CaF2(111), reaction Ca* + F* + H(Me2amd)(g) → Ca(Me2amd)* + HF(g) (Me2amd = N,N'-dimethylacetamidinate) at a top Ca atom (originally bonded to 7 F), 1.52 nm² cell; RPBE//r2SCAN+rVV10 (remark: not checked against measurements); ΔE of ligand uptake 2.00 eV
pristine (101) facet of anatase TiO2, reaction Ti(CF3COO)* + CF3COOH(g) → Ti(CF3COO)2* + H* (on O) at a top Ti atom (originally bonded to 5 O), surface unit cell of 1.55 nm²; HSE06-D3(BJ)//r2SCAN+rVV10 (remark: not checked against measurements; a state may be metastable); ΔE of ligand uptake -0.74 eV
InF3(01-12) facet, reaction In* + F* + iPrOH(g) → In(OiPr)* + HF(g) at a top In atom (originally bonded to 6 F), surface unit cell of 1.17 nm²; HSE06-D3(BJ)//r2SCAN+rVV10 (remark: not checked against measurements); ΔE of ligand uptake -0.13 eV
BaF2(111) facet, reaction Ba* + F* + HNMe2(g) → Ba(NMe2)* + HF(g) at a top Ba atom (originally bonded to 7 F), surface unit cell of 1.48 nm²; HSE06-D3(BJ)//r2SCAN+rVV10 (remark: not checked against measurements); ΔE of ligand uptake 2.09 eV
α-AlF3(01-12) at the hexacoordinated surface site, reaction Al* + TMEDA(g) → Al(TMEDA)* (TMEDA = tetramethylethylenediamine) at a top Al atom (originally bonded to 6 F), surface unit cell of 1.92 nm²; HSE06-D3(BJ)//r2SCAN+rVV10 (remark: not checked against measurements); ΔE of ligand uptake -2.67 eV
clean β-Ga2O3(010), reaction GaCl3* + en(g) → GaCl3(en)* (en = ethylenediamine) at a top Ga atom (originally bonded to 3 O), surface unit cell of 1.37 nm²; ωB97M-V//r2SCAN+rVV10 (remark: not checked against measurements; a state may be metastable; the surface is metastable, as it has a lower form); ΔE of ligand uptake -2.03 eV
amorphous ZrF4, reaction Zr(NMe2)* + F* + Ga(NMe2)3(g) → Zr(NMe2)2* + GaF(NMe2)2(g) at a top Zr atom (originally bonded to 6 F), 1.39 nm² cell; r2SCAN+rVV10 (remark: not checked against measurements; a state may be metastable; one site of one small amorphous model); ΔE of ligand uptake 0.42 eV
fluorinated α-Al2O3(0001), with 10.2 F per nm², reaction Al* + TMEDA(g) → Al(TMEDA)* (TMEDA = tetramethylethylenediamine) at a top Al atom (originally bonded to 3 F and 3 O), in a rebuilt form of the surface, 1.37 nm² cell; RPBE//r2SCAN+rVV10 (remark: not checked against measurements; the surface has many rebuilt forms, and lower ones may exist); ΔE of ligand uptake -0.20 eV
clean NiO(100) slab, reaction NiCl2(CO)* + CO(g) → NiCl2(CO)2* at a top Ni atom (originally bonded to 5 O), surface unit cell of 1.38 nm²; rev-vdW-DF2//r2SCAN+rVV10 (remark: not checked against measurements; a state may be metastable; another spin state is close in energy; electrons also move or pair); ΔE of ligand uptake -1.05 eV
fivefold site of FeF3(01-12), reaction Fe* + F* + SiCl4(g) → FeCl* + SiFCl3(g) at a top Fe atom (originally bonded to 5 F), surface unit cell of 1.33 nm²; HSE06-D3(BJ)//r2SCAN+rVV10 (remark: not checked against measurements; a state may be metastable); ΔE of ligand uptake -0.43 eV
MnCl2(10-14) facet, reaction Mn(OCH3)* + Cl* + CH3OH(g) → Mn(OCH3)2* + HCl(g) at a top Mn atom (originally bonded to 5 Cl), surface unit cell of 1.58 nm²; rev-vdW-DF2//r2SCAN+rVV10 (remark: not checked against measurements); ΔE of ligand uptake 0.46 eV
fluorinated rutile SnO2(110), with 9.3 F per nm², reaction Sn(tfac)3* + F* + Htfac(g) → Sn(tfac)4* + HF(g) (tfac = trifluoroacetylacetonate) at a top Sn atom (originally bonded to 5 O and 1 F), 1.29 nm² cell; RPBE//r2SCAN+rVV10 (remark: not checked against measurements; a state may be metastable; crowded by its periodic images; sensitive to the slab's thickness; the last uptake includes an O atom's return to its site); ΔE of ligand uptake 0.54 eV